Simulation summary

1. CaAl2Si2-type BaCd2As2: vdW-DF (remark: without LO-TO splitting) highest zone-center phonon 152 cm⁻¹
2. CaHBr (P4/nmm), +1% biaxial strain in the (001) plane: PBE+D3(BJ) lattice constant a 3.863 Å, lattice constant c 7.616 Å, density 3.536 g/cm³, mean distance to the nearest neighbour 2.543 Å, shortest distance from Ca to its first shell of neighbours 2.306 Å, longest distance from Ca to its first shell of neighbours 2.306 Å; vs experimental value: unstrained CaHBr (PbFCl type, P4/nmm): a = 3.85, c = 7.859 Å, density 3.41 g/cm³
3. K2CuGaCl6 (Fm-3m), under 3 GPa: PBE+D3(BJ) volume 22.0 Å³ per atom
4. LiMg2Ge (Fm-3m): PW91 calculated band gap 0.00 eV
5. Cd3B2Pb3C2 (P-6m2): PET-OMAD-S (machine-learned potential) lowest optical phonon at the zone centre (negative if imaginary) -41.49 cm⁻¹
6. otavite (CdCO3) (R-3c): GLLB-SC electron effective mass 0.59 electron masses
7. Al4ZrC4 (P-3m1), -3% [1-100] uniaxial strain: SevenNet-0 (machine-learned potential) energy relative to the unstrained cell 8.325 meV/atom, uniaxial stress, positive in tension -7.324 GPa
8. Zn8S5Se3 (P3m1): PBEsol volume 20.4 Å³ per atom